Calculated properties

DFT-r2SCAN predicts that ZrWIr6 (P-6m2) has an avg. Bader vol. (Zr) of 10.8 Å3, an avg. Bader vol. (W) of 12.4 Å3 and an avg. Bader vol. (Ir) of 16.1 Å3. DFT-r2SCAN predicts that La2Pt3ZnP4 (P-4m2) has an avg. Bader vol. (La) of 20.3 Å3, an avg. Bader vol. (Pt) of 20.1 Å3, an avg. Bader vol. (Zn) of 13.3 Å3 and an avg. Bader vol. (P) of 16.7 Å3. DFT-r2SCAN gives Sr5Pd2 (C2/c) an avg. Bader vol. (Sr) of 29.5 Å3 and an avg. Bader vol. (Pd) of 56.0 Å3. DFT-r2SCAN gives ScNi4Ga2 (Fmmm) an avg. Bader vol. (Sc) of 10.6 Å3, an avg. Bader vol. (Ni) of 13.1 Å3 and an avg. Bader vol. (Ga) of 13.8 Å3. DFT-r2SCAN predicts that Ti6WGa5 (C2/m) has an avg. Bader vol. (Ti) of 11.5 Å3, an avg. Bader vol. (W) of 23.0 Å3 and an avg. Bader vol. (Ga) of 19.0 Å3. DFT-r2SCAN predicts that Y2Fe2Co15 (R-3m) has an avg. Bader vol. (Y) of 14.1 Å3, an avg. Bader vol. (Fe) of 11.4 Å3 and an avg. Bader vol. (Co) of 12.7 Å3. DFT-r2SCAN predicts that Zr4Ta3 (I4/mmm) has an avg. Bader vol. (Zr) of 19.2 Å3 and an avg. Bader vol. (Ta) of 23.0 Å3. r2SCAN+rVV10 predicts that Ba3Se4I2 (C2/c) has an avg. Bader vol. (Ba) of 27.9 Å3, an avg. Bader vol. (Se) of 33.8 Å3 and an avg. Bader vol. (I) of 52.0 Å3. r2SCAN+U predicts that AgCoF5 (C2/c) has an avg. Bader vol. (Ag) of 16.0 Å3, an avg. Bader vol. (Co) of 7.2 Å3 and an avg. Bader vol. (F) of 14.4 Å3. DFT-r2SCAN predicts that La4Rh6O19 (I23) has an avg. Bader vol. (La) of 18.1 Å3, an avg. Bader vol. (Rh) of 10.3 Å3 and an avg. Bader vol. (O) of 11.9 Å3. DFT-r2SCAN predicts that SrHgCdF6 (P-31c) has an avg. Bader vol. (Sr) of 17.9 Å3, an avg. Bader vol. (Hg) of 18.9 Å3, an avg. Bader vol. (Cd) of 14.5 Å3 and an avg. Bader vol. (F) of 16.8 Å3. DFT-r2SCAN gives Ta5MnRu4 (P4/mmm) an avg. Bader vol. (Ta) of 13.7 Å3, an avg. Bader vol. (Mn) of 13.5 Å3 and an avg. Bader vol. (Ru) of 18.0 Å3. r2SCAN+rVV10 gives CsK2AgS2 (Pnnm) an avg. Bader vol. (Cs) of 36.5 Å3, an avg. Bader vol. (K) of 21.7 Å3, an avg. Bader vol. (Ag) of 33.3 Å3 and an avg. Bader vol. (S) of 37.0 Å3. r2SCAN+rVV10 predicts that ScBr3 (C2/m) has an avg. Bader vol. (Sc) of 10.2 Å3 and an avg. Bader vol. (Br) of 36.6 Å3. r2SCAN+rVV10 gives Hg2BrF3 (C2/m) an avg. Bader vol. (Hg) of 18.6 Å3, an avg. Bader vol. (Br) of 30.3 Å3 and an avg. Bader vol. (F) of 12.9 Å3. DFT-r2SCAN predicts that Fe2Pt8Au (C2/m) has an avg. Bader vol. (Fe) of 9.4 Å3, an avg. Bader vol. (Pt) of 16.4 Å3 and an avg. Bader vol. (Au) of 16.1 Å3.